First-principles data

| Compound | Symmetry | Method | Fermi-level density of states [per eV per atom] |
|---|---|---|---|
| Mo5Sb4 | I4/m, no. 87 | r2SCAN | 0.56 |
| HfZr2Ni4P4 | Pm, no. 6 | r2SCAN | 0.22 |